| Crystal | Space group | Functional | Remark | E_mix (ref. Mg₂Pd₃Si and Cd₂Pd₃Si, both R-3m) [meV atom⁻¹] |
|---|---|---|---|---|
| rhombohedral ordered Mg₀.₅Cd₁.₅Pd₃Si | R3m, rhombohedral | DFT (PBEsol) | doubtful: the cell and its end members may not have kept one structure | -6.295 |